DFT results

the reaction cyclo[C(CH3)CH2CH2CH2CH]* → cyclo[C(CH3)CH2CH2CHCH]* + H* on Si-terminated PtSi(011) (axes b < a < c) by harmonic transition-state theory on optB88-vdW//rev-vdW-DF2 (remark: the same calculation in rev-vdW-DF2 missed its lab check on barriers; the saddle is mainly another motion than the bond's breaking) => log10(k1/s⁻¹), forward step, T = 200 °C 1.9, log10(k1/s⁻¹), forward step, T = 300 °C 4.0, log10(k1/s⁻¹), forward step, T = 400 °C 5.5, common logarithm of the rate constant of the back reaction in s⁻¹ per site, at 300 °C and unit coverages 3.3, log10 of the reactive sticking coefficient at 300 °C -0.1
reaction NH3* + O* → NH2* + OH* on Mo(110) precovered with 10.7 O per nm², periodic surface cell of 1.12 square nanometres by harmonic transition-state theory on rev-vdW-DF2 (remark: this method missed its lab check on clean surfaces' barriers; the layer has a lower arrangement that the search missed; the layer rearranges into a higher form than its reference, and a lower one may exist) => log10(kf/s⁻¹) at 200 °C, per site at unit coverages 0.4, log10(kf/s⁻¹) at 300 °C, per site at unit coverages 2.5, log10(kf/s⁻¹) at 400 °C, per site at unit coverages 4.0, common logarithm of the rate constant of the back reaction in s⁻¹ per site, at 300 °C and unit coverages 4.9
splitting of Rh(CH2CHCH2)2* into co-products Rh(CH2CHCH2)* and CH2CHCH2* on the (211) face of rhodium by harmonic transition-state theory on optB88-vdW//rev-vdW-DF2 (remark: the same calculation in rev-vdW-DF2 missed its lab check on barriers) => log10(k1/s⁻¹), forward step, T = 200 °C 13.0, log10(k1/s⁻¹), forward step, T = 300 °C 13.0, log10(k1/s⁻¹), forward step, T = 400 °C 13.0, common logarithm of the rate constant of the back reaction in s⁻¹ per site, at 300 °C and unit coverages 7.3
dissociation of adsorbed (CH3)3CNH2 into (CH3)3CNH* and H* on Si-terminated t-MoSi2(112) (tetragonal) by harmonic transition-state theory on r2SCAN+rVV10//rev-vdW-DF2 (remark: the same calculation in rev-vdW-DF2 missed its lab check on barriers) => log10(k1/s⁻¹), forward step, T = 200 °C 3.3, log10(k1/s⁻¹), forward step, T = 300 °C 5.0, log10(k1/s⁻¹), forward step, T = 400 °C 6.2, common logarithm of the rate constant of the back reaction in s⁻¹ per site, at 300 °C and unit coverages 0.1, log10 of the reactive sticking coefficient at 300 °C -0.2
elementary step AlHI2* → AlHI* + I* on the Al-terminated (110) surface of γ-TiAl by harmonic transition-state theory on RPBE//rev-vdW-DF2 => log10(k1/s⁻¹), forward step, T = 200 °C 10.0, log10(k1/s⁻¹), forward step, T = 300 °C 10.4, log10(k1/s⁻¹), forward step, T = 400 °C 10.7, common logarithm of the rate constant of the back reaction in s⁻¹ per site, at 300 °C and unit coverages 11.6, log10 of the reactive sticking coefficient at 300 °C 0.0
dissociation of adsorbed IrO into adsorbed Ir and O on Ir(111) by harmonic transition-state theory on RPBE//rev-vdW-DF2 (remark: a much lower path may exist) => log10(k1/s⁻¹), forward step, T = 200 °C -8.9, log10(k1/s⁻¹), forward step, T = 300 °C -5.2, log10(k1/s⁻¹), forward step, T = 400 °C -2.6, common logarithm of the rate constant of the back reaction in s⁻¹ per site, at 300 °C and unit coverages 6.8
reaction Al(CH3CH(CH2)CH3)3* + ScCp2Cl* → Al(CH3CH(CH2)CH3)3Cl* + ScCp2* on Al/Sc-terminated Al3Sc(111) by harmonic transition-state theory on r2SCAN+rVV10//rev-vdW-DF2 (remark: the same calculation in rev-vdW-DF2 missed its lab check on barriers; the path may rise further; only an estimate, as no saddle converged) => log10(kf/s⁻¹) at 200 °C, per site at unit coverages 5.2, log10(kf/s⁻¹) at 300 °C, per site at unit coverages 6.5, log10(kf/s⁻¹) at 400 °C, per site at unit coverages 7.5, common logarithm of the rate constant of the back reaction in s⁻¹ per site, at 300 °C and unit coverages 10.9
the reaction SiCH2CHCH2* → CH2CHCH2* + Si* on Si-terminated CoSi2(111) by harmonic transition-state theory on RPBE//rev-vdW-DF2 => log10(k1/s⁻¹), forward step, T = 200 °C 4.6, log10(k1/s⁻¹), forward step, T = 300 °C 6.0, log10(k1/s⁻¹), forward step, T = 400 °C 7.0, common logarithm of the rate constant of the back reaction in s⁻¹ per site, at 300 °C and unit coverages 10.8
the reaction Mo(NH3)(PF3)2* → Mo(NH2)(PF3)2* + H* on Mo/N-terminated β-Mo2N(001) by harmonic transition-state theory on r2SCAN+rVV10//rev-vdW-DF2 (remark: the same calculation in rev-vdW-DF2 missed its lab check on barriers) => log10(k1/s⁻¹), forward step, T = 200 °C 3.3, log10(k1/s⁻¹), forward step, T = 300 °C 4.9, log10(k1/s⁻¹), forward step, T = 400 °C 6.1, common logarithm of the rate constant of the back reaction in s⁻¹ per site, at 300 °C and unit coverages -0.8
the reaction AlH(CH3)2Cl* + TaCl4* → Ta(CH3)Cl4* + AlH(CH3)Cl* on Al-terminated Al3Ta(110) by harmonic transition-state theory on r2SCAN+rVV10//rev-vdW-DF2 (remark: the same calculation in rev-vdW-DF2 missed its lab check on barriers; the program warned about an electronic state; the saddle is only one stage's, and another may be higher; the barrier may be too low, as DFT didn't follow the whole path; DFT didn't follow the whole path) => log10(kf/s⁻¹) at 200 °C, per site at unit coverages -8.7, log10(kf/s⁻¹) at 300 °C, per site at unit coverages -5.2, log10(kf/s⁻¹) at 400 °C, per site at unit coverages -2.8
NH2N* → NHN* + H* on Cu(111) by harmonic transition-state theory on rev-vdW-DF2 (remark: this method missed its lab check on barriers) => log10(k1/s⁻¹), forward step, T = 200 °C 0.9, log10(k1/s⁻¹), forward step, T = 300 °C 3.0, log10(k1/s⁻¹), forward step, T = 400 °C 4.4, common logarithm of the rate constant of the back reaction in s⁻¹ per site, at 300 °C and unit coverages 5.9
the reaction Al(CH3)ClF* → AlClF* + CH3* on Al/Ir-terminated IrAl(110) by harmonic transition-state theory on r2SCAN+rVV10//rev-vdW-DF2 (remark: the same calculation in rev-vdW-DF2 missed its lab check on barriers; an earlier saddle may be higher) => log10(k1/s⁻¹), forward step, T = 200 °C 8.9, log10(k1/s⁻¹), forward step, T = 300 °C 9.6, log10(k1/s⁻¹), forward step, T = 400 °C 10.1, common logarithm of the rate constant of the back reaction in s⁻¹ per site, at 300 °C and unit coverages 7.9, log10 of the reactive sticking coefficient at 300 °C 0.0
C2H5(ads) → CH3CH(ads) + H(ads) on TiN(100) with mixed N/Ti termination by harmonic transition-state theory on RPBE//rev-vdW-DF2 => log10(k1/s⁻¹), forward step, T = 200 °C -10.3, log10(k1/s⁻¹), forward step, T = 300 °C -6.4, log10(k1/s⁻¹), forward step, T = 400 °C -3.6, common logarithm of the rate constant of the back reaction in s⁻¹ per site, at 300 °C and unit coverages 8.1
the reaction BH2OCH(CH2N(CH3)2)(CH3)* → dmap* + BH2* on Ni(111), dmap: 1-dimethylamino-2-propoxide by harmonic transition-state theory on r2SCAN+rVV10//rev-vdW-DF2 (remark: the same calculation in rev-vdW-DF2 missed its lab check on barriers) => log10(k1/s⁻¹), forward step, T = 200 °C 3.3, log10(k1/s⁻¹), forward step, T = 300 °C 4.9, log10(k1/s⁻¹), forward step, T = 400 °C 6.1, common logarithm of the rate constant of the back reaction in s⁻¹ per site, at 300 °C and unit coverages 6.1, log10 of the reactive sticking coefficient at 300 °C 0.0
reaction Ni(EtCp)2* + H* → Ni(EtCp)* + EtCpH* on Ni-terminated δ-Ni2Si(100) (axes b < a < c), EtCpH: 1-ethylcyclopentadiene by harmonic transition-state theory on RPBE//rev-vdW-DF2 (remark: the path may rise further; only an estimate, as no saddle converged) => log10(kf/s⁻¹) at 200 °C, per site at unit coverages -0.3, log10(kf/s⁻¹) at 300 °C, per site at unit coverages 1.9, log10(kf/s⁻¹) at 400 °C, per site at unit coverages 3.5, common logarithm of the rate constant of the back reaction in s⁻¹ per site, at 300 °C and unit coverages -13.4
Ta(CH2)(CH3)2Cl2(a) → Ta(CH3)2Cl2(a) + CH2(a) at the Si-terminated TaSi2(10-12) surface by harmonic transition-state theory on r2SCAN+rVV10//rev-vdW-DF2 (remark: the same calculation in rev-vdW-DF2 missed its lab check on barriers; the barrier may be far too high, as the path may not begin at the reactant's lowest pose) => log10(k1/s⁻¹), forward step, T = 200 °C 0.1, log10(k1/s⁻¹), forward step, T = 300 °C 2.3, log10(k1/s⁻¹), forward step, T = 400 °C 3.8